Computed values

When a surface Mo atom (bonded to 10 Mo, and to 2 Si of the adsorbate; 0.1 Å above the adsorbate-free surface's top heavy atom) beside intact adsorbed Si2H6 on adsorbate-free Mo(110) (adsorption density 0.89 nm⁻²) is calculated with r²SCAN on r²SCAN+rVV10 geometries (remark: partly dissociated, with a bond stretched by over 18%; at best metastable, as a reacted form is lower), the ground-state Bader charge of Mo is 0.12 e and the Bader charge of Mo with the core hole (hole charge included) is -0.39 e.